Calculated properties

Compound  Symmetry  System  Theory  Remark  Result
protonolysis intermediate (RhF<sub>6</sub> + CH<sub>3</sub>SH → Rh(CH<sub>3</sub>S)F<sub>5</sub> + HF, gas phase)  -  quartet state, no reacting bonds besides the old Rh-F and the new H-F  ωB97X-D3(BJ)  -  F-S Mayer bond order (longer additional bond between the two reactants) 0.16; total Hirshfeld charge on the first reactant's atoms -0.70 e; net spin population on the first reactant's atoms 1.29
wurtzite AlN  P63mc  Li on Al's site next to Ti on Al's site, charge 0, spin 1/2, about Cs symmetry, nucleus: N with 3 Al at 1.82 to 1.84 Å and 1 Li at 1.94 Å, 3.33 Å from the atom with the most spin, mean of 2 alike  r2SCAN on HSE06 geometries  the sign means little, as η is near 1  quadrupole coupling eQVzz/h of ¹⁴N -0.45 MHz
α-cristobalite SiO2(101) with 4.9 single silanols per nm²  -  band of the antisymmetric C-H stretch of CH3 bonded to C (4 modes per cell) at the reacting site after the step O-HfCl3* + iPrOH → O-HfCl2(OiPr)* + HCl (earlier: HfCl4 binds at O-H and loses Cl as HCl), 1.6 nm² cell  DFT-PBEsol  another conformer than in r2SCAN+rVV10; the product may have lower forms  mean length of the stretching bonds 1.103 Å
Mo  #229  adsorbed B* on the (110) facet, bulk-terminated stepped (5 4 -1) surface, step edge along [1-11], terrace width 11.5 Å, one B per 8.1 Å of step length, step site coordinated to 2 Mo at the foot of the step, 1 Mo on the terrace and 1 Mo at the step edge  r2SCAN+rVV10 on rescaled PBEsol geometries  not checked against measurements  energy relative to its best terrace site -0.46 eV
Ga-doped Si<sub>3</sub>Ge (P-4m2, 0.521% of Si sites substituted, 1.9×10²⁰ cm⁻³)  -  ordered alloy, neutral dopant supercell, mm2 site bonded to 2 Si and 2 Ge, cell not relaxed after doping (undoped r2SCAN lattice), no spin-orbit  LAK on r2SCAN geometries  not checked against measurements; another form is close in energy, and other methods may prefer it  Fermi level below the valence band edge (undoped host with as many holes in jellium) 0.120 eV
gaseous P(OEt)  -  name: ethoxophosphorus  G0W0@ωB97X-D3(BJ)//ωB97X-D3(BJ)  not checked against measurements  binding energy of occupied level 1 (counted from the highest, with levels of like energy grouped) 8.3 eV; binding energy of occupied level 2 (counted from the highest, with levels of like energy grouped) 8.8 eV; binding energy of occupied level 3 (counted from the highest, with levels of like energy grouped) 11.8 eV; binding energy of occupied level 4 (counted from the highest, with levels of like energy grouped) 12.4 eV; binding energy of occupied level 5 (counted from the highest, with levels of like energy grouped) 12.5 eV; binding energy of occupied level 6 (counted from the highest, with levels of like energy grouped) 13.5 eV
Fe on Ga's site with added H near the interface of Al2O3 on GaN(0001)  -  Al<sub>2</sub>O<sub>3</sub>/GaN interface 1, gallium-polar (0001) orientation of the GaN, 3.4 Å into the GaN  DFT-HSE06  one site in one model; the passivant doesn't stay bonded at the defect; its depth differs with its charge; not checked against measurements  binding energy (positive if bound) relative to interstitial H 5.1 Å into the GaN (Fermi level at the VBM of GaN) 0.20 eV
RuAl(110)/wz-AlN(0001)/RuAl(110) stack in short circuit  -  8 cation planes thick, CsCl-type RuAl strained to fit the film, abrupt single-domain model, polarized from bottom to top, with one N moved from the film's outermost layer into the electrode at the bottom interface, one per 83 Å², neutral cell, planes counted from the interface that the polarization points away from  r2SCAN+rVV10  not checked against measurements; the electrode is strained by up to 6.2%  mean cation Bader charge in cation plane 7 2.39 e; mean cation Bader charge in cation plane 8 2.21 e
ZrS<sub>2</sub>  #164  1T polytype, shearing of (0001) planes in the [2-1-10] direction, other stresses allowed to relax  r2SCAN+rVV10  the indices depend on the axes' setting, which may be turned 180° about c from the usual one  true shear stress (at 1.4% shear strain) 0.14 GPa; true shear stress (at 3.5% shear strain) 0.31 GPa; true shear stress (at 5.2% shear strain) 0.43 GPa; true shear stress (at 6.1% shear strain) 0.46 GPa; true shear stress (at 7% shear strain) 0.49 GPa; true shear stress (at 8.7% shear strain) 0.51 GPa
6-layer stack of BN in Ab Bc Ca Bc Ab Bc stacking  -  stacking listed bottom to top, anions in uppercase  HSE06 on r2SCAN+rVV10 geometries  not checked against measurements  valence band maximum relative to the vacuum above (at K) -6.516 eV; share of the valence band maximum on layer 1 from the bottom 100 %; share of the valence band maximum on layer 2 from the bottom 0.00 %; share of the valence band maximum on layer 3 from the bottom 0.00 %; share of the valence band maximum on layer 4 from the bottom 0.00 %; share of the valence band maximum on layer 5 from the bottom 0.00 %
H/Ge(111) at a coverage of one H on every top-layer Ge atom  -  etch step (*Ge)GeHCl2 + HCl(g) → *GeH + GeHCl3(g) (HCl breaking the last Ge-Ge back bond), lateral cell size: 1.25 nm²  rev-vdW-DF2//r2SCAN+rVV10  r2SCAN+rVV10 missed its lab check on barriers; a lower path may exist  activation barrier (from the adsorbed state) 1.81 eV; transition-state energy (relative to the separated reactants) 1.57 eV; reverse barrier (from the adsorbed products) 1.65 eV
hydroxylated MgO(111), with 13.1 bridging OH per nm², after adsorbing 8.7 HCl per nm²  -  removal of one surface atom as MgCl2(g), 0.92 nm² cell  RPBE//r2SCAN+rVV10  not checked against measurements; a rebuilt layer, which a real surface needn't reach; an upper bound  removal energy (at the easiest site found, with any ligands taken from the surface) 1.20 eV
pristine β-Si<sub>3</sub>N<sub>4</sub>(10-10)  -  Si atom (bonded to 2 H and 2 Cl) of intact adsorbed SiH2Cl2, adsorption density 0.76 nm⁻²  HSE06 ΔSCF on r2SCAN+rVV10 geometries  not checked against measurements; at best metastable, as a reacted form is lower  core-level Si 2p3/2 binding-energy shift (relative to Si bonded to 2 H and 2 Cl in gaseous SiH2Cl2) -0.28 eV
OH-terminated m-HfO<sub>2</sub>(001) (7.6 bridging OH nm⁻²)  -  Hf atom (in Cl2HHfO; bonded to O and 2 Cl, and to 3 O of the surface) of the adsorbed product of the step O-HfCl3* + H2O → O-HfCl2(OH)* + HCl (earlier: HfCl4 binds at O-H and loses Cl as HCl), adsorption density 0.95 nm⁻²  PBEsol ΔSCF on r2SCAN+rVV10 geometries  its lab check passed, but had no case like this; the product may have lower forms; less sure for a transition metal in a compound  core-level Hf 4f7/2 binding-energy shift (relative to the substrate's own line) 0.46 eV
single Sb adatom at a close-packed step of Rh(100)  -  -  transition-state theory on PBEsol  the same calculation in r2SCAN+rVV10 missed its lab check on barriers; the prefactor is assumed, and may be tenfold off  rate per path of descending the step by exchange (25 °C) 4.7e-14 s⁻¹; rate per path of descending the step by exchange (100 °C) 7.1e-09 s⁻¹; rate per path of descending the step by exchange (250 °C) 0.0057 s⁻¹; rate per path of descending the step by exchange (400 °C) 11 s⁻¹
reaction Ru(chd)(CO)3* → Ru(chd)(CO)2* + CO* on Al-terminated RuAl(100) precovered with 6.2 CH3 per nm²  -  1.61 nm² cell, chd: 1,3-cyclohexadiene  optB88-vdW//rev-vdW-DF2  the same calculation in rev-vdW-DF2 missed its lab check on clean surfaces' barriers  activation barrier from the adsorbed reactant 1.84 eV; energy of the transition state relative to the gas-phase reactant 0.95 eV; energy of the transition state less that on the clean surface, both relative to the gas 2.00 eV